formula, symmetry, case, theory, remark, result
cubic La2O3, Ia-3, F on O's site, r2SCAN meta-GGA, -, Bader charge of the F atom in charge state +1 -0.84 e
CH3CH2O on Ru(0001) with 1.3 DMBD nm⁻² preadsorbed, -, "1.59 nm² cell, dmbd: 2,3-dimethylbutadiene", rev-vdW-DF2, this method missed its lab check on clean surfaces, "formation energy taking CH4(g), H2O(g) and H2(g) as reference states 0.83 eV"